First-principles data

| Compound | System | Method | Remark | Result |
|---|---|---|---|---|
| H substituting for one Al atom in the top layer of Al/Ru-terminated RuAl(110) | H sits at the side of the vacancy, whose formation is included | RPBE on rescaled rev-vdW-DF2 geometries | the same calculation in rev-vdW-DF2 missed its lab check on pure metals | E_f(H_Al) with μ_H = ½ E(H2, g) and μ_Al from bulk Al 2.55 eV; seg. energy (ref. like site at depth 4.2 Å, negative favors this site) -1.35 eV |
| Ag substituting for one Si atom at a depth of 2.1 Å in Sc-terminated ScSi(010) | axes c < a < b | RPBE on rescaled rev-vdW-DF2 geometries | the same calculation in rev-vdW-DF2 missed its lab check on pure metals | substitution energy of Ag for Si relative to bulk Ag and bulk Si 1.53 eV; seg. energy (ref. like site at depth 5.4 Å, negative favors this site) -0.17 eV |
| Rh substituting for one Ni atom at a depth of 4.3 Å in Al-terminated NiAl(100) | - | r²SCAN+rVV10 on rescaled rev-vdW-DF2 geometries | the same calculation in rev-vdW-DF2 missed its lab check on pure metals; the clean slab may be magnetic | substitution energy ΔE_sub (Rh source: solid Rh, Ni sink: bulk ferromagnetic Ni) -0.73 eV |
| Mo in place of one Ti atom 4.2 Å below the Si-terminated C49-TiSi2(021) surface | axes a < c < b | rev-vdW-DF2 | this method missed its lab check on pure metals; the real surface would probably be partly covered by its own adatoms | substitution energy of Mo for Ti relative to bulk Mo and bulk Ti 0.95 eV; seg. energy (ref. like site at depth 4.5 Å, negative favors this site) -0.09 eV |
| H substituting for one Si atom at a depth of 1.4 Å in Si-terminated RhSi(011) (MnP structure) | axes b < a < c, H sits at the side of the vacancy, whose formation is included | BEEF-vdW on rescaled rev-vdW-DF2 geometries | the same calculation in rev-vdW-DF2 missed its lab check on pure metals | E_f(H_Si) with μ_H = ½ E(H2, g) and μ_Si from bulk Si 2.33 eV; seg. energy (ref. like site at depth 4.2 Å, negative favors this site) -0.23 eV |
| Rh in place of one Ni atom in the top plane of the ferromagnetic Ni(100) surface | - | rev-vdW-DF2 | this method missed its lab check on pure metals | substitution energy ΔE_sub (Rh source: solid Rh, Ni sink: bulk ferromagnetic Ni) 0.11 eV; seg. energy (ref. like site at depth 5.2 Å, negative favors this site) -0.04 eV |
| one rhodium atom incorporated on the silicon sublattice of CoSi at 3.0 Å below the Co/Si-terminated (100) face | - | rev-vdW-DF2 | this method missed its lab check on pure metals; the clean slab may be magnetic | substitution energy of Rh for Si relative to bulk Rh and bulk Si 2.09 eV |
| one rhodium atom incorporated at the ruthenium lattice site 0.2 Å below the ruthenium/silicon-terminated (110) surface of RuSi with the CsCl-type structure | - | r²SCAN+rVV10 on rescaled rev-vdW-DF2 geometries | the same calculation in rev-vdW-DF2 missed its lab check on pure metals | substitution energy of Rh for Ru relative to bulk Rh and bulk Ru -0.46 eV; seg. energy (ref. like site at depth 4.2 Å, negative favors this site) -0.47 eV |
| substitutional Ge at the Si site 5.0 Å below the Si/Ti-terminated TiSi(210) surface | axes b < c < a | r²SCAN+rVV10 on rescaled rev-vdW-DF2 geometries | the same calculation in rev-vdW-DF2 missed its lab check on pure metals | substitution energy of Ge for Si relative to bulk Ge and bulk Si 0.35 eV |
| La at an Hf site in a-Hf41Si11N48 | mean over sites | PBEsol on r²SCAN geometries | not checked against measurements; a learned potential made the glass | substitution energy relative to bulk La and bulk Hf 0.78 eV |
| Sn in place of one Ti atom 4.5 Å below the Ti(0001) surface | - | rev-vdW-DF2 | this method missed its lab check on pure metals; magnetic, but relaxed without spin | Sn-for-Ti substitution energy vs. α-Sn(s) and Ti(s) -1.11 eV |
| Pd substituted for one Ti atom 2.2 Å below the TiN(100) surface | - | BEEF-vdW on rescaled rev-vdW-DF2 geometries | the same calculation in rev-vdW-DF2 missed its lab check on pure metals; run without spin, though it may be magnetic | substitution energy of Pd for Ti relative to bulk Pd and bulk Ti 5.38 eV; seg. energy (ref. like site at depth 4.2 Å, negative favors this site) -0.67 eV |
| P in place of one Ru atom 2.3 Å below the Ru(10-11) surface | - | r²SCAN+rVV10 on rescaled rev-vdW-DF2 geometries | the same calculation in rev-vdW-DF2 missed its lab check on pure metals | substitution energy of P for Ru (P referenced to gas-phase PH3 minus 3/2 H2, Ru to solid Ru) 0.38 eV; seg. energy (ref. like site at depth 4.4 Å, negative favors this site) 0.03 eV |
| Zn in place of one N atom in the top plane of the N-terminated ε-TaN(10-11) surface | Zn relaxes off the site | r²SCAN+rVV10 on rescaled rev-vdW-DF2 geometries | the same calculation in rev-vdW-DF2 missed its lab check on pure metals; metastable, as the impurity lies lower away from the site | E_f(Zn_N) with μ_Zn from bulk Zn and μ_N = E(NH3, g) − 3/2 E(H2) 2.31 eV; seg. energy (ref. like site at depth 4.8 Å, negative favors this site) -5.42 eV |
| Ni-terminated δ-Ni2Si(100) with H substituted for one Si atom 0.6 Å below the surface | axes b < a < c, H sits at the side of the vacancy, whose formation is included | rev-vdW-DF2 | this method missed its lab check on pure metals; the clean slab may be magnetic | E_f(H_Si) with μ_H = ½ E(H2, g) and μ_Si from bulk Si 2.18 eV |
| Re at an Ta site in a-TaB2 | mean over sites | PBEsol on r²SCAN geometries | not checked against measurements; a learned potential made the glass | substitution energy relative to bulk Re and bulk Ta 1.48 eV |